First-principles data

crystal	space group	system	functional	remark	result
reaction Al(CH3)2Cl* → Al(CH3)2* + Cl* on Al-terminated γ-TiAl(110) precovered with 3.7 CH3CH(CH3)O per nm²	-	lateral cell area: 1.37 nm²	harmonic transition-state theory on optB88-vdW//rev-vdW-DF2	the same calculation in rev-vdW-DF2 missed its lab check on clean surfaces' barriers; an adsorbed state may be short-lived; the layer rearranges into a higher form than its reference, and a lower one may exist; the search may have missed a lower arrangement of the layer; no saddle, as the path falls straight to the products; may be too fast, as any rise to the separated fragments isn't counted	log10 of the forward rate constant in s⁻¹ at 200 °C 6.7; log10 of the forward rate constant in s⁻¹ at 300 °C 7.1; log10 of the forward rate constant in s⁻¹ at 400 °C 7.5
HfO₂ (amorphous, 6.7 surface OH per nm²)	-	C atom (in a molecule with no bond to the surface; bonded to H, N and C; one of 2 alike) of intact adsorbed pyrrole, at a coverage of 0.84/nm²	HSE06 ΔSCF on r²SCAN+rVV10 geometries	its lab check passed, but had no case like this; one small patch, and a learned potential made the glass	BE(C 1s) relative to E_vac of the surface prior to adsorption (single-line experimental calibration) 289.97 eV
bixbyite indium(III) oxide	Ia3̄	Na-on-In substitution (Na_In), In(C2) site, q = -2, without phonon-carrier scattering, n_def = 1e20 cm⁻³, T = 300 K, RTA	r²SCAN + T-matrix and Boltzmann transport	this method missed its lab check on dopants that give free carriers; the defect's scattering is probably a little low; the change in the bonds probably reaches beyond the atoms calculated	upper cutoff frequency for 50% of the cumulative phonon thermal conductivity 1.5 THz; phonon mean-free-path threshold below which 50% of heat conduction occurs 120 nm
a-Ga-Zn-O (cation ratio Ga:Zn = 2:1)	-	O atom (bonded to 3 Ga and 1 Zn at 1.88 to 2.28 Å), pristine, quenched model 5	DFT-r2SCAN	such values missed their lab check; a learned potential made the glass	¹⁷O QCC (C_Q) -3.44 MHz; electric field gradient asymmetry parameter 0.71
reaction Ir(EtCp)(cod)* → Ir(cyclo[CCH2CH2CHCHCH2CH2CH])(EtCp)* + H* on Ir(211) precovered with 5.5 H per nm²	-	1.82 nm² cell, cod: 1,5-cyclooctadiene	rev-vdW-DF2	this method missed its lab check on clean surfaces' barriers; an adsorbate's ring lies on the surface, and has nearly left its metal; the barrier may be far too high, as the path may not begin at the reactant's lowest pose	activation barrier relative to the adsorbed reactant 0.67 eV
P at the Σ13 (431)[1̄11] STGB in fcc Cu	-	solute swapped for a Cu atom 2.2 Å from the plane of the boundary, one per 0.98 nm² of boundary area	DFT-r2SCAN	this method missed its lab check	dopant or impurity segregation energy, bulk Cu substitutional site as zero (negative if trapped) -0.58 eV
initially bare Ru(10-10), then modified (added O: 6.5 per nm²)	-	recoil ejection of O from the surface, kick along the outward normal to the O atom, which has 3 O-Ru bonds to the surface and is outermost, 0.92 nm² cell at 0 K	PBEsol on r²SCAN geometries	the same calculation in r2SCAN missed its lab check on differences between elements' cohesive energies	E_removal (neutral O to infinite separation, unrelaxed) 6.26 eV
monoclinic zirconium dioxide	P2₁/c	Ag-on-Zr substitution (Ag_Zr), charge +2, spin 1/2, about C1 symmetry, nucleus: O with 3 Zr at 2.07 to 2.13 Å, 2.67 Å from the atom with the most spin	DFT-HSE06	a lower, rearranged state exists	principal component of A(¹⁷O) with the smallest absolute value 2.19 MHz; ¹⁷O HFC principal value A_ii (second largest in magnitude) 2.46 MHz; oxygen-17 hyperfine interaction tensor eigenvalue farthest from zero -31.1 MHz; A_iso^core(¹⁷O) 9.37 MHz
amorphous SiO2 on monolayer MoS2	-	O atom (bonded to 1 H at 1.38 Å and 1 Si at 1.55 Å with an angle of 134°; 0.0 Å from the defect's centre; 1.5 Å into the amorphous SiO2 from the interface) at an O dangling bond (backed by one Si) (charge -1; 1.5 Å into the amorphous SiO2 from the interface) in a stack	PBEsol ΔSCF on HSE06+D3(BJ) geometries	atoms' shifts narrowly missed their lab check; one small model of the interface	O 1s BE shift (reference: mean peak position inside the amorphous SiO₂, defect absent) -3.94 eV; oxygen 1s chemical shift excluding final-state screening, referred to the average photoemission line inside the amorphous SiO₂ film without the defect -3.22 eV; final-state relaxation component of the oxygen 1s photoemission shift from the average line inside the amorphous SiO₂ before the defect is introduced -0.72 eV
rutile titanium dioxide	-	Os-on-Ti substitution (Os_Ti), charge -1, spin 1/2, about C2h symmetry, nucleus: Os with 6 O at 2.00 to 2.06 Å, part of the defect and with the most spin	PBEsol on HSE06 geometries	transition-metal guests' couplings missed their lab check; the orbital term is left out, and may be large; the isotropic part lacks core polarization	¹⁸⁹Os hyperfine anisotropy (A_∥ − A_iso)/2 -69.7 MHz
a Si dangling bond (backed by two Si and one O) with added OH near the interface of SiO2 on Si(001)	-	1.3 Å into the Si from interface 1	DFT-HSE06	one site in one model; shallow levels aren't counted; a lower structure may be missing; its depth differs with its charge	stable charge state throughout the Si band gap 0.00 e
SiH₂Cl on Si-terminated CoSi₂(111) with a preadsorbed PF₃ density of 1.8 × 10¹⁴ cm⁻²	-	lateral cell area: 1.12 nm²	rev-vdW-DF2	-	net QTAIM charge on the adsorbate -0.03 e; Δφ on adsorption 0.19 eV; largest harmonic frequency of the adsorbed species 2089 cm^-1